* PrMg2 (Fd-3m): DFT (r2SCAN) formation energy from the elements -0.1 eV atom⁻¹